Calculated properties

Compound, System, Method, Remark, Result
"fluorinated anatase TiO2(001), with 4.7 terminal F per nm²", "recoil ejection of O from the surface, one trajectory with 13.44 eV imparted along the outward normal to O lying 1.90 Å below the uppermost atom and held to the surface by 3 O-Ti bonds, 1.28 nm² surface cell at 0 K", r2SCAN molecular dynamics, -, gain in potential energy (at 48.29 fs) 10.05 eV; gain in potential energy (at 65.35 fs) 11.14 eV
"initially clean TiN(100) in which N is replaced by 2 O, 11.2 per square nanometre", "recoil ejection of TiO from the surface, whole TiO group kicked away from the surface along its normal, ligands shared with neighbours included, 4 Ti-O and 2 O-Ti surface bonds, Ti 0.44 Å below the topmost atom, 0.71 nm² slab cell at 0 K, single trajectory, 11.08 eV recoil", r2SCAN molecular dynamics, -, gain in potential energy (at 9.19 fs) 1.26 eV; gain in potential energy (at 19.46 fs) 2.78 eV; gain in potential energy (at 30.88 fs) 4.49 eV; gain in potential energy (at 44.63 fs) 6.16 eV; gain in potential energy (at 61.09 fs) 7.60 eV; gain in potential energy (at 83.55 fs) 8.08 eV
"α-quartz SiO2(0001), bare surface closed by siloxane (Si–O–Si) bridges, with HF added at 3.5 per nm²", "recoil ejection of SiF(OH) from the surface, one run with SiF(OH) recoiling as a unit at an initial 19.79 eV along the outward normal, bound to the surface by 2 Si–O bonds, its Si starting 2.08 Å below the uppermost atom, 1.44 nm² supercell at 0 K", r2SCAN molecular dynamics, -, gain in potential energy (at 7.01 fs) 2.51 eV; gain in potential energy (at 14.2 fs) 5.80 eV; gain in potential energy (at 23.18 fs) 9.10 eV; gain in potential energy (at 35.92 fs) 12.44 eV; gain in potential energy (at 66.17 fs) 13.88 eV; gain in potential energy (at 119.6 fs) 14.10 eV
bare (100)-oriented VN surface, "recoil ejection of V from the surface, one trajectory with 8.125 eV imparted along the outward normal to V lying 0.33 Å below the uppermost atom and held to the surface by 5 V-N bonds, 0.67 nm² surface cell at 0 K", r2SCAN molecular dynamics, -, gain in potential energy (at 110.62 fs) 7.08 eV; gain in potential energy (at 141.49 fs) 7.23 eV
bare Ge(100) p(2x2) slab with tilted dimers, "one impact of a neutral 25 eV Ar atom, incident at 0° to the surface normal, trajectory 1.00 Å and 1.57 Å from two Ge atoms at 1.6 Å and 3.0 Å below the top respectively, 0 K slab, depth zero at the host's highest atom and increasing inward", r2SCAN molecular dynamics, "one trajectory, not a mean", gain in potential energy (at 510.6 fs) 10.26 eV
"reconstructed amorphous Si3N4 with NH2 and NH, plus 0.9 HCl per nm²", "recoil ejection of SiCl from the surface, one run with SiCl recoiling as a unit at an initial 31.97 eV along the outward normal, bound to the surface by 3 Si–N bonds, its Si starting 2.31 Å below the uppermost atom, 1.16 nm² supercell at 0 K", r2SCAN molecular dynamics, a learned potential made the glass, gain in potential energy (at 5.5 fs) 2.55 eV; gain in potential energy (at 11.09 fs) 6.45 eV; gain in potential energy (at 16.8 fs) 9.03 eV; gain in potential energy (at 23.55 fs) 10.79 eV; gain in potential energy (at 30.45 fs) 12.26 eV; gain in potential energy (at 37.57 fs) 13.82 eV
"fluorinated rutile SnO2(110), with 4.7 terminal F and 4.7 bridging F per nm²", "recoil ejection of F from the surface, 1.29 nm² slab at 0 K, outermost F with 1 bond to substrate Sn, launched at 4.687 eV along the outward normal, single run", r2SCAN molecular dynamics, -, gain in potential energy (at 8.31 fs) 1.53 eV; gain in potential energy (at 19.38 fs) 3.11 eV; gain in potential energy (at 35.59 fs) 3.84 eV; gain in potential energy (at 56.59 fs) 4.10 eV
F/Mo(110) at a coverage of 3.6 atoms/nm², "recoil ejection of MoF from the surface, MoF kicked as a unit along the outward surface normal, shared ligands included, bound by 10 Mo-Mo and 2 F-Mo bonds, Mo 1.43 Å below the topmost atom, 0.84 nm² supercell, T = 0 K, one 9.093 eV recoil trajectory", r2SCAN molecular dynamics, -, gain in potential energy (at 14.61 fs) 1.29 eV; gain in potential energy (at 29.61 fs) 2.77 eV; gain in potential energy (at 46.19 fs) 4.15 eV; gain in potential energy (at 64.3 fs) 5.04 eV; gain in potential energy (at 85.42 fs) 6.28 eV; gain in potential energy (at 114.84 fs) 7.12 eV
"bare Si0.5Ge0.5(100), with buckled dimers (p(2×2))", "one impact of a neutral 15 eV Ar atom, incident along the normal, aimed at a point 0.1 Å from the middle of the widest gap between the top atoms, on a line that passes 0.51 Å from Ge 2.9 Å below the top and 1.52 Å from Ge 4.3 Å below the top, slab at 0 K, depths below the host's highest atom, negative above it", r2SCAN molecular dynamics, "one trajectory, not a mean", gain in potential energy (at 48.7 fs) 10.05 eV; gain in potential energy (at 63.6 fs) 6.06 eV; gain in potential energy (at 91.8 fs) 7.19 eV; gain in potential energy (at 121.5 fs) 7.94 eV; gain in potential energy (at 161 fs) 7.62 eV; gain in potential energy (at 186.6 fs) 6.51 eV
bare Pt(110), "recoil ejection of Pt from the surface, kick along the outward normal to the Pt atom, which has 7 Pt-Pt bonds to the surface and is outermost, 0.87 nm² cell at 0 K, one trajectory after a recoil of 6.973 eV", r2SCAN molecular dynamics, -, gain in potential energy (at 236.06 fs) 6.20 eV; gain in potential energy (at 314.06 fs) 6.25 eV
"bare Si(100), with buckled dimers (p(2×2))", "one impact of a neutral 25 eV Ar atom, incident at 75° from the normal, on a line that passes 1.56 Å from Si at the top and 1.55 Å from Si 0.7 Å below the top, slab at 0 K, depths below the host's highest atom, negative above it", r2SCAN molecular dynamics, "one trajectory, not a mean", gain in potential energy (at 1.2 fs) 0.00 eV; gain in potential energy (at 7.1 fs) 0.00 eV; gain in potential energy (at 13 fs) -0.01 eV; gain in potential energy (at 18.9 fs) -0.03 eV; gain in potential energy (at 24.8 fs) -0.04 eV; gain in potential energy (at 30.7 fs) 0.03 eV
"initially bare Al(110), then modified (added O: 2.2 per nm²)", "recoil ejection of O from the surface, kick along the outward normal to the O atom, which has 3 O-Al bonds to the surface and is outermost, 0.90 nm² cell at 0 K, one trajectory after a recoil of 9.691 eV", r2SCAN molecular dynamics, -, gain in potential energy (at 5.07 fs) 1.06 eV; gain in potential energy (at 10.69 fs) 3.19 eV; gain in potential energy (at 16.22 fs) 4.83 eV; gain in potential energy (at 24.2 fs) 5.85 eV; gain in potential energy (at 33.48 fs) 6.57 eV; gain in potential energy (at 44.23 fs) 7.22 eV
GaN(0001) with 0.75 ML Cl (three per four top-layer Ga atoms), "one impact of a neutral 25 eV Ar atom, along the surface normal, aiming point 0.1 Å from the uppermost Ga atom, trajectory missing Cl 1.8 Å above the top by 1.78 Å and Cl 1.8 Å above the top by 1.85 Å, 0 K slab, depth d > 0 below the host's highest atom, d < 0 above it", r2SCAN molecular dynamics, "the total energy wasn't well conserved; one trajectory, not a mean", gain in potential energy (at 380.3 fs) 11.41 eV; gain in potential energy (at 506.6 fs) 9.74 eV
"hydroxylated monoclinic HfO2(001), with 7.6 bridging OH per nm², then modified (OH replaced by Br: 3.8 per nm²)", "recoil ejection of HfBr from the surface, Hf at z_top − 2.60 Å (z_top = highest atom), HfBr kicked as one unit along the outward normal with its shared ligands, bonded to the surface via 5 Hf-O and 1 Br-Hf, A = 1.06 nm², T = 0 K, 11.91 eV recoil, single trajectory", r2SCAN molecular dynamics, "may be off, as the trajectory didn't conserve energy well", gain in potential energy (at 17.8 fs) 1.61 eV; gain in potential energy (at 37.3 fs) 3.90 eV; gain in potential energy (at 61.3 fs) 5.89 eV; gain in potential energy (at 91.3 fs) 7.62 eV; gain in potential energy (at 130.3 fs) 8.58 eV; gain in potential energy (at 187.3 fs) 8.31 eV